Computed values

ordered RuGe<sub>0.125</sub>Si<sub>0.875</sub> [P4/mmm], neutral Si monovacancy (site 1 of 5), 32-atom supercell; r²SCAN; DOS near E<sub>F</sub> (about ±0.4 eV) 0.251 states/eV per atom
ZrPd<sub>6</sub>Si<sub>4</sub> [P-6m2], Ni on the Pd site (4-fold site), 1 of 18 replaced; PBEsol; DOS near E<sub>F</sub> (about ±0.4 eV) 0.404 states/eV per atom
Sc5N4 [R-3m], P substituting for N (site 1 of 2), 25% P; r²SCAN; DOS near E<sub>F</sub> (about ±0.4 eV) 0.335 states/eV per atom
NiPt<sub>3</sub>Si<sub>4</sub>Ge<sub>4</sub> [P4/mmm]; HSE06; DOS near E<sub>F</sub> (about ±0.4 eV) 0.278 states/eV per atom